Simulation summary

With PBEsol, we obtain for Pt$_\text{Au}$ in NiAu$_2$In in P4/mmm (on 1 of 16 sublattice sites) a substitution energy of -0.51 eV.
With PBEsol, we obtain for Sb$_\text{Ge}$ in pyrochlore Lu$_2$Ge$_2$O$_7$ (on 1 of 8 sublattice sites) a substitution energy of 2.89 eV.
With HSE06, we obtain for Nb$_\text{Pb}$ (6-fold site) in Pb$_3$O$_4$ in P4$_2$/mbc (on 1 of 12 sublattice sites) (remark: doubtful: it includes the strain energy of another functional's geometry) a substitution energy of -6.32 eV.
With r2SCAN, we obtain for Ge$_\text{Al}$ in Ca$_5$Ag$_2$Al in Fmmm (on 1 of 4 sublattice sites) a substitution energy of -1.05 eV.